Calculated properties

GGA-PBE gives BiLiCs2Br6 in P4/mmm a directionally averaged hole effective mass (harmonic mean) of 1.714 m_0. GGA-PBEsol gives MgZn3Se4 in R3m a directionally averaged hole effective mass (harmonic mean) of 0.266 m_0. DFT-LDA predicts that Cd3Br4Cl2 in P-1 (biaxially strained by -1.2% in the (100) plane) (remark: doubtful) has a directionally averaged hole effective mass (harmonic mean) of 1.011 m_0. GFN1-xTB (tight binding) gives ordered Sn0.125Si0.875C in R3m a directionally averaged hole effective mass (harmonic mean) of 1.232 m_0. GGA-PBEsol gives 2H-AlN a directionally averaged hole effective mass (harmonic mean) of 0.679 m_0, a shear modulus (VRH average) of 120.3 GPa, an aggregate Young's modulus Y (VRH) of 300.8 GPa, an elastic stiffness coefficient c11 of 380.4 GPa and an elastic stiffness coefficient c12 of 135.7 GPa. Experimentally, it has a shear modulus of 131 GPa, a Young's modulus of 350 GPa (typical value), a C11 of 411 GPa (wurtzite, single crystal, Brillouin scattering) and a C12 of 149 GPa (wurtzite, 298 K). GGA-PBEsol predicts that TaNbO5 in Pm (remark: doubtful) has a directionally averaged hole effective mass (harmonic mean) of 2.190 m_0. r2SCAN+D3(BJ) predicts that CdI2-type MgI2 has a directionally averaged hole effective mass (harmonic mean) of 0.760 m_0. DFT-LDA predicts that NaNbSeS in P-6m2 (remark: doubtful) has a directionally averaged hole effective mass (harmonic mean) of 0.658 m_0. r2SCAN meta-GGA gives BaCaHf2O6 in Pm (remark: doubtful) a directionally averaged hole effective mass (harmonic mean) of 1.700 m_0. GGA-PBE gives LuGa2AlO6 in R3 a directionally averaged hole effective mass (harmonic mean) of 2.008 m_0. GGA-PBEsol gives GeSi2O6 in C222 (remark: doubtful) a directionally averaged hole effective mass (harmonic mean) of 3.036 m_0. r2SCAN meta-GGA predicts that ZnCd2MgTe4 in Pm has a directionally averaged hole effective mass (harmonic mean) of 0.278 m_0. LAK gives Zr2PbBaO6 in P4/mmm ((001) biaxial strain, ε_∥ = +1%, ε_⊥ = 0) (remark: doubtful) a directionally averaged hole effective mass (harmonic mean) of 1.617 m_0. GGA-PBEsol predicts that PbSnSTe in R3m has a directionally averaged hole effective mass (harmonic mean) of 0.302 m_0. rev-vdW-DF2 predicts that an isolated sheet of GaTe (biaxially strained in plane by -0.75%) has a directionally averaged hole effective mass (harmonic mean) of 2.296 m_0, a ΔE vs. the undeformed cell of 0.936 meV/atom and a mean in-plane 2D stress (positive = tensile) of -0.553 N/m. GGA-PBE predicts that ScYSi2O7 in C2 (biaxially strained by -1.5% in the (001) plane) has a directionally averaged hole effective mass (harmonic mean) of 2.622 m_0, a ΔE vs. the undeformed cell of 4.062 meV/atom and a mean in-plane normal stress in the tension-positive convention of -3.365 GPa.